Simulation summary

cubic Ta₃InC (space group Pm3̄m) was studied in DFT (LDA), where its compression modulus equals 224 GPa.
TaWNbRu (space group F-43m) was studied in MACE-MPA-0 (machine-learned potential), where its compression modulus equals 327 GPa.
When BN (P63mc) is measured, the bulk modulus is 400 GPa (wurtzite, 300 K). Within DFT-PBEsol, w-BN is found to have a compression modulus of 386 GPa.
cubic Li₂AuGe (space group F4̄3m) was studied in DFT-PBEsol, where its compression modulus equals 72 GPa.